First-principles data

alpha-GaN, N-site F, charge +1, spin 1/2, about Cs symmetry, nucleus: Ga with 3 N at 1.95 Å, with the most spin by hybrid DFT (HSE06) (remark: this charge is never the stable one; the isotropic part lacks core polarization) => ⁶⁹Ga isotropic hyperfine coupling 1783 MHz, dipolar hyperfine coupling T(⁶⁹Ga) (A∥ = A$_{iso}$ + 2T) 84.8 MHz